Q: What does DFT-r2SCAN give for the (100) surface of LiCaBi in Pnma (3.8 Å film)?
A: The electron affinity is 1.78 eV.

Q: What does rSCAN give for the (110) ordered In0.5GaAl0.5Se3 surface in C2/c (thickness t = 8.4 Å)?
A: The electron affinity is 4.40 eV.

Q: What does DFT-HSE06 give for the (010) surface of In3As2Sb in Cmc21 (11.4 Å film)?
A: The electron affinity is 4.02 eV.

Q: What does DFT-PBEsol give for the (100) SrCuNiF6 surface in C2 (thickness t = 8.1 Å)?
A: The electron affinity is 6.00 eV.

Q: What does vdW-DF2 give for a sheet of W2Mo3S5Se5 in Cm (2 layers) (remark: doubtful)?
A: The electron affinity is 4.54 eV.

Q: What does DFT-PBEsol give for the (100) CsHSe surface in P21/m (thickness t = 9.5 Å)?
A: The electron affinity is 1.51 eV.

Q: What does HSE03+SOC give for the (010) surface of Cs2NaVO4 in P21/m (9.2 Å film)?
A: The electron affinity is 1.35 eV.

Task: estimate the HSE06+D3(BJ) result for selenium-site arsenic (site 2 of 3) in a sheet of PdSe6I2 (1 in every 24 substituted).
Answer: electron affinity 4.71 eV

Q: What does DFT-HSE06 give for scandium-site yttrium in a sheet of Sc2Se3 (1 in every 14 substituted)?
A: The electron affinity is 4.61 eV.

Task: estimate the DFT-PBEsol result for the (010) ordered In0.75Ga0.25P0.25Sb0.75 surface in Cm (thickness t = 8.8 Å).
Answer: electron affinity 3.92 eV

Q: What does PBEsol+D3(BJ) give for the (111) cubic Mg2Ge surface (thickness t = 7.4 Å)?
A: The electron affinity is 2.76 eV.

Task: estimate the r²SCAN+D3(BJ)-ATM result for the (010) wolframite-type MgMoO4 surface (thickness t = 11.4 Å).
Answer: electron affinity 4.02 eV

Task: estimate the DFT-PBEsol result for the (001) ordered Sn0.5Ge0.5O2 surface in C2/m (thickness t = 22.3 Å).
Answer: electron affinity 6.04 eV

Task: estimate the HSE12 result for the (100) BaAgBiS3 surface in P21/m (thickness t = 8.2 Å).
Answer: electron affinity 4.41 eV

Task: estimate the DFT-PBEsol result for the (11-20) CaZnOS surface in P63mc (thickness t = 9.3 Å).
Answer: electron affinity 2.34 eV

Task: estimate the DFT-HSE06 result for the (010) Sc2Te3 surface in C2/c (thickness t = 6.1 Å).
Answer: electron affinity 3.61 eV

Task: estimate the DFT-HSE06 result for the (001) Hf2TiO6 surface in P42/mnm (thickness t = 9.4 Å).
Answer: electron affinity 1.61 eV

Q: What does sX-LDA give for the (11-20) CsSrBr3 surface in R-3 (thickness t = 8.1 Å)?
A: The electron affinity is 2.46 eV.

Q: What does DFT (LDA) give for the (100) Tl2ZnF4 surface in I4/mmm (thickness t = 6.2 Å)?
A: The electron affinity is 3.38 eV.

Task: estimate the DFT (LDA) result for the (010) ordered In0.25Al0.75P0.5As0.5 surface in Cm (thickness t = 8.0 Å).
Answer: electron affinity 4.27 eV

Q: What does HISS give for a free-standing 2D crystal of SrI2 in R-3m (3-layer stack)?
A: The electron affinity is 2.38 eV.

Task: estimate the DFT-r2SCAN result for the (100) CsCu2Cl2I surface in P21/m (thickness t = 21.2 Å).
Answer: electron affinity 2.08 eV

Task: estimate the HISS result for Bi substituting for Se in a sheet of MgPSe3 (1 in 24) (remark: doubtful).
Answer: electron affinity 4.60 eV

Task: estimate the HISS result for the (010) K2PbSSe surface in P21/m (thickness t = 4.3 Å).
Answer: electron affinity 1.49 eV

Task: estimate the HSE12 result for the (11-20) BaOsCoO6 surface in P312 (thickness t = 5.1 Å).
Answer: electron affinity 5.02 eV

Q: What does HISS give for a (001)-oriented film of RbNaCdO2 (film thickness ~7 Å, plane indexed on the ordered lattice, K replacing the outermost Rb atoms)?
A: The electron affinity is 1.81 eV.

Task: estimate the sX-LDA result for the (10-10) Be3ZnCd2Se3Te3 surface in P31m (thickness t = 6.1 Å).
Answer: electron affinity 3.58 eV

Q: What does rev-vdW-DF2 give for a free-standing 2D crystal of Bi4Sb2SeTe8 in Cm (2-layer stack) (remark: doubtful)?
A: The electron affinity is 4.84 eV.

Task: estimate the r²SCAN+rVV10 result for the (100) surface of GeO2 in Pnma (9.7 Å film).
Answer: electron affinity 3.95 eV

Q: What does SCAN+rVV10 give for the (10-11) Sn3As2S6 surface in P-3 (thickness t = 13.2 Å)?
A: The electron affinity is 3.59 eV.

Q: What does DFT-HSE06 give for the (11-20) surface of InAlTe2 in R3m (10.1 Å film) (remark: doubtful: this k-mesh is coarse for a metal)?
A: The electron affinity is 4.30 eV.

Task: estimate the r²SCAN+D3(BJ) result for a free-standing 2D crystal of SnPt3S8 in P2/m (3-layer stack).
Answer: electron affinity 4.86 eV